Simulation summary

Hf$_4$GaSnC$_2$ (P-6m2, hexagonal), spin-orbit: if heavy | the Boltzmann equation for a metal (r2SCAN, scaled by Ziman's formula, with PBEsol's spin-orbit correction) | phonon-limited resistivity at 77 K from the Ziman formula (r2SCAN, including any spin-orbit correction) 3.00 μΩ·cm
Ho$_2$Ni$_3$Si$_5$ (Ibam, orthorhombic) | r2SCAN meta-GGA (remark: 4f levels left out) | computed band gap 0.0 eV